Computed values

With DFT-PBEsol, we obtain for zirconium scandium nitride (ZrScN₂) (No. 59) (2:2 superlattice) a mean distance from Sc to its 6 nearest neighbours of 2.248 Å.